Computed values

compound	space group	case	functional	electronic permittivity, as AMSET was given it
Cd2S3SeZn2	C2	-	perturbation theory (r2SCAN)	5.7
B4Mg	Pnma	-	perturbation theory (r2SCAN)	10.5
CdCu2Se4Si	Pmn21	-	perturbation theory (r2SCAN)	8.1
Cu2Se2SiTe2Zn	C2	temperature: 600, bands: hse06, carriers: electrons, doping: 19	perturbation theory (r2SCAN)	9.7
O2SSc2	P63/mmc	-	perturbation theory (r2SCAN)	5.8
In2N2Sr	R-3m	-	perturbation theory (r2SCAN)	8.5
CuGaSSe	Cc	temperature: 600, bands: hse06, carriers: electrons, doping: 19	perturbation theory (r2SCAN)	8.4
rock-salt MgS	-	temperature: 300, bands: hse06, carriers: holes, doping: 19	perturbation theory (r2SCAN)	4.9
Mg2HgTe3	Cc	-	perturbation theory (r2SCAN)	6.6
Bi2CdO2Se2	P-4m2	temperature: 900, bands: hse06, carriers: electrons, doping: 19	perturbation theory (r2SCAN)	9.2
GeSe2Sr	Pmc21	-	perturbation theory (r2SCAN)	9.7
Sr5Cu2O8	I4/mmm	-	perturbation theory (r2SCAN+U)	4.6
Rb2ZrTe3	P21/c	-	perturbation theory (r2SCAN)	9.0
Cu2In2Te3S	C2	-	perturbation theory (r2SCAN)	11.3
CdIn2Se4	I-42m	-	perturbation theory (r2SCAN)	6.8
Bi3InSe6	R3m	-	perturbation theory (r2SCAN)	13.9
InO(OH)	Pmn21	-	perturbation theory (r2SCAN)	3.8
InP3Sr3	Pnma	-	perturbation theory (r2SCAN)	7.9
AsGePZn	Cc	temperature: 300, bands: hse06, carriers: holes, doping: 19	perturbation theory (r2SCAN)	11.8
Al2Te2Se	Cc	temperature: 600, bands: hse06, carriers: electrons, doping: 19	perturbation theory (r2SCAN)	6.4
Cu2S2Se2SiZn	P1	temperature: 300, bands: hse06, carriers: holes, doping: 19	perturbation theory (r2SCAN)	7.5
Sc2GeTe4	C2/m	temperature: 300, bands: hse06, carriers: holes, doping: 19	perturbation theory (r2SCAN)	13.9
In4Te3	Pnnm	-	perturbation theory (r2SCAN)	17.0
niter (KNO3)	-	temperature: 300, bands: hse06, carriers: holes, doping: 19	perturbation theory (r2SCAN)	2.1